DFT results

Calculations on Fe4Cd3Ge (P4/mmm) with DFT-PBEsol yield a calculated band gap of 0.00 eV.

With GAM, we obtain for AgYSeTe (#166) a calculated band gap of 1.59 eV.

Calculations on Pt3SnZrSe10 (#156) (ε_biax = +1.6% in the (0001) plane, all other strains zero) with HSE06+D3(BJ) yield a calculated band gap of 0.00 eV.

With DFT-r2SCAN, we obtain for Ga7P5As2 (#119) a calculated band gap of 1.69 eV.

With DFT-PBEsol, we obtain for InLi2Ce (#123) (P4/mmm ordering, 33% unlike pairs) a calculated band gap of 0.00 eV.

Calculations on bromoform (CHBr3) (#173) (at a pressure of 2 GPa) with PBE0 yield a calculated band gap of 5.69 eV.

Calculations on Ti3VTe8 (#166) with DFT-HSE06 yield a calculated band gap of 0.00 eV.

Calculations on Pd2CaGeSi (#129) with HISS yield a calculated band gap of 0.00 eV.

Calculations on Al3P2As (#12) (Immm atomic arrangement) with DFT-HSE06 yield a calculated band gap of 0.00 eV.

Calculations on In2F3 (#12) (-0.75% equibiaxial strain in (001)) with DFT-HSE06 yield a calculated band gap of 1.97 eV.

Calculations on infinite-layer CuSrO2 (at a pressure of 2 GPa) with DFT-r2SCAN yield a calculated band gap of 0.00 eV. Measurements on CuSrO2 (phase not stated) at ambient pressure find an optical gap of 1.8 eV (charge-transfer gap).

With WC, we obtain for L12 Ru3Nb (uniaxial strain ε = -1.2% along [110]) a calculated band gap of 0.00 eV. When unstrained Ru3Nb (phase not stated) is measured, the band gap is 0 eV (a metal, no gap).

Calculations on TiTaNb (P3m1) with sX-LDA yield a calculated band gap of 0.00 eV.

Calculations on Ag3LaSb2 (#164) (sheared by +2.25% between the [1-100] and [11-20] axes) with DFT-HSE06 (remark: doubtful: the gap is so narrow that the bands may be crossed or inverted) yield a calculated band gap of 0.09 eV.

Calculations on CoZrSi (#186) with TASK yield a calculated band gap of 0.00 eV.

With HSEsol, we obtain for AlCuNi (#74) (at a pressure of 4.5 GPa) a calculated band gap of 0.00 eV.